DFT results

Within MACE-MPA-0 (machine-learned potential), ZnCdC2O6 [R-3] is found to have a mixing enthalpy with respect to R-3c CdCO3 and R-3c ZnCO3 of 0.040 meV per atom.